ZrTiTa$_3$Si$_4$ in P2$_1$ was studied in MACE-MPA-0 (machine-learned potential), where its G$_{VRH}$ equals 102.2 GPa, its E$_{Hill}$ equals 260.2 GPa, its maximum zone-centre vibrational frequency of the computational cell equals 461.8 cm^-1, its mixing enthalpy with respect to P21/c Ti$_2$Ta$_3$Si$_4$ and P21/c Zr$_2$Ta$_3$Si$_4$ equals 5.222 meV per atom, its ν (Hill average) equals 0.273 and its isotropic aggregate V$_P$ equals 6.046 km s⁻¹. Ag3PO3 in R3c was studied in MACE-MPA-0 (machine-learned potential), where its G$_{VRH}$ equals 14.80 GPa, its E$_{Hill}$ equals 41.57 GPa, its elastic stiffness coefficient c$_{11}$ equals 91.82 GPa, its elastic stiffness coefficient c$_{12}$ equals 54.93 GPa, its elastic stiffness coefficient c$_{13}$ equals 55.64 GPa and its elastic stiffness coefficient c$_{33}$ equals 151.2 GPa. FeCo2Pt in P4/mmm was studied in PET-OMat-S (machine-learned potential), where its G$_{VRH}$ equals 91.39 GPa, its E$_{Hill}$ equals 225.9 GPa, its elastic stiffness coefficient c$_{11}$ equals 224.8 GPa, its elastic stiffness coefficient c$_{12}$ equals 122.9 GPa, its elastic stiffness coefficient c$_{13}$ equals 100.8 GPa and its elastic stiffness coefficient c$_{33}$ equals 194.1 GPa. Within MACE-MPA-0 (machine-learned potential), Mg$_4$Zn$_3$O$_7$ in R3m is found to have a G$_{VRH}$ of 81.64 GPa, an E$_{Hill}$ of 209.4 GPa, an elastic stiffness coefficient c$_{11}$ of 293.1 GPa, an elastic stiffness coefficient c$_{12}$ of 100.9 GPa, an elastic stiffness coefficient c$_{13}$ of 87.61 GPa and an elastic stiffness coefficient c$_{33}$ of 306.4 GPa. Fe3AlInSi3 in P-1 was studied in SevenNet-0 (machine-learned potential), where its G$_{VRH}$ equals 43.03 GPa, its E$_{Hill}$ equals 118.3 GPa, its maximum zone-centre vibrational frequency of the computational cell equals 455.8 cm^-1, its mixing enthalpy with respect to P$\bar{1}$ Fe$_3$Al$_2$Si$_3$ and P$\bar{1}$ Fe$_3$In$_2$Si$_3$ equals -3.387 meV per atom, its ν (Hill average) equals 0.375 and its isotropic aggregate V$_P$ equals 5.868 km s⁻¹. Pb8Sn2Se6Te3S in Pm was studied in PET-OMAD-S (machine-learned potential), where its G$_{VRH}$ equals 22.26 GPa, its E$_{Hill}$ equals 57.62 GPa, its maximum zone-centre vibrational frequency of the computational cell equals 170.8 cm^-1, its mixing enthalpy with respect to R3m Pb$_4$SnSe$_3$Te$_2$ and R3m Pb$_4$SnSe$_3$S$_2$ equals 5.745 meV per atom, its ν (Hill average) equals 0.294 and its isotropic aggregate V$_P$ equals 3.104 km s⁻¹. Within SevenNet-0 (machine-learned potential), YTaGe in P4/nmm is found to have a G$_{VRH}$ of 18.44 GPa, an E$_{Hill}$ of 51.60 GPa, an elastic stiffness coefficient c$_{11}$ of 118.6 GPa, an elastic stiffness coefficient c$_{12}$ of 76.11 GPa, an elastic stiffness coefficient c$_{13}$ of 64.28 GPa and an elastic stiffness coefficient c$_{33}$ of 119.4 GPa. Cu$_3$AgIn$_4$Te$_8$ in Cm was studied in SevenNet-0 (machine-learned potential), where its G$_{VRH}$ equals 9.83 GPa, its E$_{Hill}$ equals 27.21 GPa, its maximum zone-centre vibrational frequency of the computational cell equals 171.7 cm^-1, its mixing enthalpy with respect to Pmn21 AgInTe$_2$ and Pmn21 CuInTe$_2$ equals -0.697 meV per atom, its ν (Hill average) equals 0.384 and its isotropic aggregate V$_P$ equals 3.019 km s⁻¹. Within PET-OMat-S (machine-learned potential), HfTiSi in P$\bar{6}$2m is found to have a G$_{VRH}$ of 74.17 GPa, an E$_{Hill}$ of 188.6 GPa, an elastic stiffness coefficient c$_{11}$ of 230.9 GPa, an elastic stiffness coefficient c$_{12}$ of 85.86 GPa, an elastic stiffness coefficient c$_{13}$ of 104.6 GPa and an elastic stiffness coefficient c$_{33}$ of 188.8 GPa. Within MACE-MPA-0 (machine-learned potential), Y5HfP6 in C2/m is found to have a G$_{VRH}$ of 68.44 GPa, an E$_{Hill}$ of 166.7 GPa, a ν (Hill average) of 0.218, an isotropic aggregate V$_P$ of 6.085 km s⁻¹, a transverse elastic wave velocity in the polycrystal of 3.654 km s⁻¹ and an elastic Debye temperature θ$_D$ of 430.6 K. Within rVV10, WMo$_3$S$_3$Te$_5$ in Pm is found to have a G$_{VRH}$ of 25.97 GPa, an E$_{Hill}$ of 64.71 GPa and a ν (Hill average) of 0.246. Ta3TiCo12 in Immm was studied in PET-OMat-S (machine-learned potential), where its G$_{VRH}$ equals 97.35 GPa, its E$_{Hill}$ equals 251.7 GPa, its maximum zone-centre vibrational frequency of the computational cell equals 253.2 cm^-1, its mixing enthalpy with respect to I4/mmm TiCo$_3$ and I4/mmm TaCo$_3$ equals 1.738 meV per atom, its ν (Hill average) equals 0.293 and its isotropic aggregate V$_P$ equals 5.458 km s⁻¹. Within MACE-MPA-0+D3(BJ) (machine-learned potential), Ga$_5$Al$_3$TeSe$_7$ in P3m1 is found to have a G$_{VRH}$ of 18.98 GPa, an E$_{Hill}$ of 48.28 GPa, an elastic stiffness coefficient c$_{11}$ of 76.85 GPa, an elastic stiffness coefficient c$_{12}$ of 24.57 GPa, an elastic stiffness coefficient c$_{13}$ of 17.10 GPa and an elastic stiffness coefficient c$_{33}$ of 53.09 GPa. BaRhIrSn$_2$ in P4/nmm was studied in SevenNet-0 (machine-learned potential), where its G$_{VRH}$ equals 13.52 GPa, its E$_{Hill}$ equals 38.58 GPa, its elastic stiffness coefficient c$_{11}$ equals 121.2 GPa, its elastic stiffness coefficient c$_{12}$ equals 63.43 GPa, its elastic stiffness coefficient c$_{13}$ equals 79.36 GPa and its elastic stiffness coefficient c$_{33}$ equals 106.8 GPa. Within PBEsol, In$_5$P$_2$As$_2$Sb in Cm is found to have a G$_{VRH}$ of 27.09 GPa, an E$_{Hill}$ of 70.01 GPa, a ν (Hill average) of 0.292, a H$_V$ (empirical estimate) of 4.090 GPa, an isotropic aggregate V$_P$ of 4.153 km s⁻¹ and a transverse elastic wave velocity in the polycrystal of 2.250 km s⁻¹. Within PET-MAD-S 1.6+D3(BJ) (machine-learned potential), Ge$_4$TeS$_3$Se$_4$ in P1 is found to have a G$_{VRH}$ of 7.41 GPa, an E$_{Hill}$ of 19.07 GPa, a maximum zone-centre vibrational frequency of the computational cell of 381.1 cm^-1 and a ν (Hill average) of 0.287.